Simulation summary

a free-standing (010) film of 6 cation layers cut from polar orthorhombic (Pca21) HfO2, polar axis c, 2×1 cell, bare, doped with 2 Al for Hf and 1 O vacancy per 53 Å² cell, dopants in the middle layers by r2SCAN+rVV10 (remark: not checked against measurements; the doped film is only metastable) => solution energy (taking up corundum and giving off monoclinic HfO2) 0.705 eV per Al